* monoclinic Mo2TiS6 [C2/m]: rev-vdW-DF2 heat of formation -1.05 eV atom⁻¹
* Mg2CdZnO4 [P3m1], P3m1 order with 10% unlike pairs: GGA-PBE heat of formation -1.88 eV atom⁻¹
* tetragonal Ni4SiGe3 [I4mm]: r²SCAN (remark: doubtful: it includes the strain energy of another functional's geometry) heat of formation -0.19 eV atom⁻¹
* cubic ScHg2SbO6 [Fm-3m]: GGA-PBEsol heat of formation -1.32 eV atom⁻¹